Computed values

## Sc4PdZn2Al (R-3m)
DFT (r2SCAN) results
colour CIELAB (L*): 75
colour CIELAB (a*): 2
colour CIELAB (b*): 4
colour CIELAB (C*): 4

## Cr2O2ClF (Pmm2)
r²SCAN+U+rVV10 results
electrons per atom (filled shells, F 2p): 5.6
band centre from the valence band top (filled shells, F 2p): -4.85 eV

## RaTl2Po2 (R-3m)
r²SCAN shifted to the HSE06 gap+SOC results
refractive index at long wavelengths: 3.58
electronic permittivity: 12.8
refractive index at 589 nm: 3.98
birefringence at long wavelengths: 0.514
birefringence at 589 nm: 0.065
onset of direct absorption at 1 per μm: 1.17 eV

## Rb3CaPb2F9 (P-3m1)
r²SCAN shifted to the HSE06 gap results
refractive index at long wavelengths: 1.57
electronic permittivity: 2.48
refractive index at 589 nm: 1.60
birefringence at long wavelengths: 0.003
birefringence at 589 nm: 0.003
Abbe number: 35